crystal; symmetry; method; result
SrCaBN2Cl; P21/m; r2SCAN; "shear modulus 21 GPa; E 55 GPa"
AcAsS; P21/m; r2SCAN+rVV10; volume 26.0 Å³/atom